Calculated properties

a shorted capacitor of tetragonal (P4mm) PbTiO3 (001) between VN(001) electrodes, 17 cation planes thick, ending in PbO, rock-salt VN strained to fit the film, abrupt single-domain model by spin-polarized r2SCAN+rVV10 on geometries relaxed without spin (remark: the same calculation in r2SCAN+rVV10 missed its lab check; the electrode is strained by up to 5.3%; carriers spilled into the film in r2SCAN+rVV10, so barriers and fields reflect a pinned band edge, not the interface; includes any change in the interface's bonding) -> ferroelectric modulation of the electron barrier height (polarisation away from minus towards the electrode) -0.07 eV
Ta(111)/wz-Al0.67Sc0.33N(0001)/Ta(111) heterostructure under short-circuit conditions, 8 cation planes thick, ordered alloy with zigzag chains of the rarer cation, bcc Ta strained to fit the film, single domain by PBEsol on r2SCAN+rVV10 geometries (remark: the same calculation in r2SCAN+rVV10 missed its lab check; the electrode is strained by up to 5.3%; an electrode reconstructed; an interface reacted; includes any change in the interface's bonding) -> ferroelectric modulation of the electron barrier height (polarisation away from minus towards the electrode) 0.44 eV